First-principles data

crystal, symmetry, system, method, remark, "near-Fermi-level density of states (DOS, window half-width ≈ 0.4 eV) [states/eV per atom]"
HfZrTi6Mn4, I4/mmm, at 15 GPa, GGA-PBEsol, "doubtful: the average over energy may be far from the value at the Fermi level itself, and can even change the other way", 1.122